DFT results

One impact of a neutral 15 eV Ar atom on bare Ge(100), with buckled dimers (p(2×2)) (incident along the normal, on a line that passes 1.00 Å from Ge 1.6 Å below the top and 1.57 Å from Ge 3.0 Å below the top, slab at 0 K, at the moment of the greatest force on the projectile) was studied in r2SCAN (remark: not checked against measurements; one trajectory, not a mean), where its potential energy (relative to the slab at rest and the projectile far away) equals 7.33 eV.
Within PBEsol on r2SCAN geometries, one impact of a neutral 15 eV Ar atom on bare TiN(100) (incident along the normal, on a line that passes 1.08 Å from N at the top and 1.12 Å from Ti 0.2 Å below the top, slab at 0 K, at the moment of the greatest force on the projectile) (remark: not checked against measurements; one trajectory, not a mean) is found to have a potential energy (relative to the slab at rest and the projectile far away) of 8.62 eV.
Within PBEsol on r2SCAN geometries, one impact of a neutral 25 eV Ar atom on hydroxylated m-HfO2(-111) (terminal OH 2.3 nm⁻², bridging OH 2.3 nm⁻²) with 4.6 nm⁻² of OH then replaced by Cl (perpendicular incidence, target point 0.1 Å from the highest Hf, line 1.97 Å from Cl lying 1.2 Å above the top and 0.10 Å from Hf lying 0.3 Å below the top, substrate at 0 K, snapshot at the projectile's force maximum) (remark: not checked against measurements; one trajectory, not a mean) is found to have a potential energy (relative to the slab at rest and the projectile far away) of 17.59 eV.
One impact of a neutral 50 eV Ar atom on F-covered α-cristobalite SiO2(101) (4.9 F atoms/nm²) (perpendicular incidence, target point 0.1 Å from the highest Si, line 0.72 Å from F lying 1.3 Å above the top and 0.10 Å from Si lying 0.1 Å below the top, substrate at 0 K, snapshot at the projectile's force maximum) was studied in r2SCAN+rVV10 on r2SCAN geometries (remark: not checked against measurements; one trajectory, not a mean), where its potential energy (relative to the slab at rest and the projectile far away) equals 14.18 eV.
One impact of a neutral 25 eV Ar atom on (110) face of tungsten, initially clean, with 14.2 F per nm² added (normal incidence, aimed 0.1 Å from the highest W atom, on a line passing 1.27 Å from F 1.6 Å above the top and 1.48 Å from F 1.6 Å above the top, slab at 0 K, at the moment of greatest force on the projectile) was studied in r2SCAN (remark: not checked against measurements; one trajectory, not a mean), where its potential energy (relative to the slab at rest and the projectile far away) equals 14.26 eV.
One impact of a neutral 25 eV Xe atom on bare Si(100)-p(2×2) surface with asymmetric dimers (impacting along the normal, in-plane distances 1.79 Å from the uppermost Si and 0.84 Å from an Si 1.4 Å below the top, at 0 K, when the force on the projectile peaks) was studied in r2SCAN (remark: not checked against measurements; one trajectory, not a mean), where its potential energy (relative to the slab at rest and the projectile far away) equals 6.42 eV.
One impact of a neutral 50 eV Ar atom on Mo(110), with half a layer of O in threefold hollows (2×1) (incident at 75° from the normal, on a line that passes 1.74 Å from O 1.1 Å above the top and 1.92 Å from O 1.1 Å above the top, slab at 0 K, at the moment of the greatest force on the projectile) was studied in RPBE on r2SCAN geometries (remark: not checked against measurements; one trajectory, not a mean), where its potential energy (relative to the slab at rest and the projectile far away) equals 7.74 eV.